According to r2SCAN, orthorhombic Zr2NiSb (Amm2) (remark: without LO-TO splitting) has a highest Γ-point phonon frequency of 231 cm^-1.
According to r2SCAN, monoclinic InSbF6 (C2/m) has a formation enthalpy of -2.54 eV atom⁻¹.